Task: estimate the WC result for hydrogen at the oxygen position (H_O) (site 3 of 6) in ordered Al1.5Ga0.5O3 (space group #8) (1 out of 24) (remark: doubtful: it includes the strain energy of another functional's geometry).
Answer: substitution energy 7.04 eV

Task: estimate the r2SCAN result for neutral antisite germanium on the silicon sublattice (Ge_Si) (next to 1 C) in Ge2Si5C (space group #82) (32-atom supercell).
Answer: largest shift of a host atom 0.062 Å

Task: estimate the r2SCAN+rVV10 result for the RuGe(110) surface (space group #221) (film 8.5 angstroms in thickness) (remark: doubtful: it includes the strain energy of another functional's geometry).
Answer: surface energy 1.67 J/m2

Task: estimate the PBEsol result for a neutral vacancy on the germanium sublattice (V_Ge) in SrPbGe2O6 (space group #123) (30-atom supercell).
Answer: mean outward shift of the defect site's first shell of neighbours 0.241 Å and largest shift of a host atom 0.878 Å

Task: estimate the PBE result for W2TiMoSi8 (space group #2).
Answer: mean distance from Ti to its 10 nearest neighbours 2.633 Å

Q: What does WC give for germanium at the phosphorus position (Ge_P) in In3PAs2 (space group #25) (1 out of 4)?
A: The calculated gap between filled and empty levels is 0.000 eV.

Task: estimate the PET-OMat-S (machine-learned potential) result for ordered Ta0.5Nb0.5N (space group #187).
Answer: formation energy -1.17 eV/atom

Q: What does PET-OMat-S (machine-learned potential) give for germanium at the antimony position (Ge_Sb) (site 1 of 2) in a sheet of ordered BiSbS1.5Te1.5 (1 out of 4)?
A: The substitution energy is 0.36 eV.